DFT results

| crystal | space group | method | direct-transition absorption onset at α = 1 × 10⁴ cm⁻¹ [eV] | calculated blueshift of the absorption onset from the bandgap [eV] | direct-transition absorption onset at α = 10 × 10⁴ cm⁻¹ [eV] | 589 nm absorption coefficient due to k-conserving transitions [per μm] | ideal solar cell efficiency for a 0.5 μm thick absorber with direct absorption only [%] |
|---|---|---|---|---|---|---|---|
| TiKF4 | Pnma | r2SCAN+U shifted to the HSE06 gap | 4.23 | 0.73 | 5.41 | 0.00 | 0.1 |